Computed values

Within HSE06@PBE, ordered Al₀.₇₅In₀.₂₅N [Cm, no. 8] (+1.5% uniaxial strain along [010]) is found to have a calculated VBM–CBM gap of 3.55 eV.

Within PBE, Nb₂Se₃ [P2₁/m, no. 11] is found to have a DOS within ~0.2 eV of E_F of 0.493 states/eV per atom.

Within PBE, EuZnAlP₂ [Cm, no. 8] (remark: doubtful) is found to have a DOS within ~0.4 eV of E_F of 0.504 states/eV per atom and a DOS spin polarization near E_F of 48.73 %.

TiTaMo₂ [P4/mmm, no. 123] was studied in PET-OMAD-S (machine-learned potential) (remark: without LO-TO splitting), where its ω_max(Γ) equals 279 cm⁻¹.